First-principles data

Calculations on a neutral S vacancy (6-fold site) in a sheet of Sb2STe2 (40-atom cell) with TASK (remark: doubtful: the cells may differ in a second way, such as a distortion that only some of them made, so their differences needn't come from the stated change) yield an ionization energy of 5.45 eV. Calculations on a free-standing 2D crystal of PtSn2S6 (C2/m, No. 12) (2 monolayers) with rVV10 yield an ionization energy of 6.45 eV. With DFT (PBEsol), we obtain for the (010) surface plane of InAgTe2 (Pna2_1, No. 33) (slab thickness = 13.6 Å) an ionization energy of 5.02 eV. Calculations on the (100) surface plane of FeSnMgF6 (C2, No. 5) (slab thickness = 7.9 Å) with r2SCAN meta-GGA yield an ionization energy of 4.20 eV.